Calculated properties

Calculations on gaseous RuO2(OH)⁺ (singlet, cation of: hydroxodioxoruthenium) with ωB97X-D3(BJ) yield a shortest Ru-O distance (center to ligand) of 1.622 Å, a longest Ru-O distance (center to ligand) of 1.768 Å, a smallest O-Ru-O angle of 116 degrees and a largest O-Ru-O angle of 117 degrees.